Al₆AsSb₅ (Cm, #8), neutral As antisite on the Sb site (AsSb) (site 5 of 5), 48-site supercell, all Δμ = 0 relative to the elemental phases by PBEsol (remark: doubtful: it relaxed to a cell whose proportions differ from the given one's by over 8%) → formation energy -0.47 eV
GaSnBi (I4mm) by MVS → density of states within about 0.2 eV of the Fermi level 0.491 states/eV per atom, mean Fermi velocity 11.87 10⁵ m/s
Ca₂Mg₂CuP₃ (P6₃/mmc, #194), neutral P vacancy defect (VP) (7-fold site), 48-site supercell, all Δμ = 0 relative to the elemental phases by r²SCAN → formation energy 4.16 eV
BaSr3Rh2H10 (Pmm2) by RPA@r2SCAN → energy of mixing from Sr2RhH5 and Ba2RhH5 in the I4mm structure 10.25 meV/atom
Ba₂Cu₂BiS₅ (C2/m, #12), (0 1 0) slab, 4.0 Å thick film by r²SCAN → density of states within about 0.2 eV of the Fermi level 0.502 states/eV per atom
wurtzite MgSe, C substituting for Se (CSe), substitution level 1/24 by HSE06 (remark: doubtful) → theoretical widest gap near the Fermi level 1.653 eV [measured: undoped MgSe (zincblende, F-43m): band gap = 4.0 eV]
Ca₃Ag₃As₂Sb (P31m, #157), Au substituting for Ag (AuAg), substitution level 1/18 by r²SCAN → theoretical gap between filled and empty levels 0.000 eV
Sc₂Ni₂Zn (Immm, #71) by PBEsol → volume 15.3 Å³/atom